Q: What does r2SCAN+rVV10 give for Rb3ZrSe3 (space group C2/m)?
A: The effective mass of holes at 12° to the ab-plane normal is 2.7 m_0 and the effective mass of holes at 12° to the a-axis is 3.3 m_0.

Q: What does r2SCAN+rVV10 give for Rh₂PdCs₂S₄ (space group Fmmm)?
A: The effective hole mass parallel to a is 1.1 m_0 and the mh* (∥ b) is 2.0 m_0.

Q: What does r2SCAN give for alpha-magnesium sulphate?
A: The effective hole mass parallel to a is 1.4 m_0, the mh* (∥ b) is 3.2 m_0 and the hole effective mass along [001] is 3.4 m_0.

Q: What does r2SCAN+rVV10 give for KCs₂Sb₂Cl₉ (space group P3̄m1)?
A: The hole eff. mass (ab plane) is 1.8 m_0 and the hole effective mass along [001] is 0.54 m_0.

Task: estimate the r2SCAN result for Cu₃Ga₂Se₆O₁₈ (space group P2₁/c).
Answer: mh* (∥ b) 20 m_0

Q: What does r2SCAN+U give for MoBaSbO₆ (space group P312)?
A: The hole eff. mass (ab plane) is 3.1 m_0 and the hole effective mass along [001] is 17 m_0.

Task: estimate the r2SCAN+U result for KMnCmWO₆ (space group P2₁).
Answer: mh* (∥ b) 2.0 m_0 and effective hole mass parallel to a 2.1 m_0

Task: estimate the r2SCAN result for VO(AsO₄) (vanadyl arsenate) (space group P2₁/c).
Answer: effective mass of holes at 13° to the a-axis 5.8 m_0, mh* (∥ b) 15 m_0 and effective mass of holes at 13° to the ab-plane normal 17 m_0